* InGaZnO4 in a low-density amorphous state at 4.75 g/cm³, O atom (bonded to 2 In and 1 Ga at 1.82 to 2.14 Å), no defects, quench #7: LAK on r2SCAN geometries (remark: such values missed their lab check; a learned potential made the glass) quadrupole coupling C_Q of ¹⁷O 4.07 MHz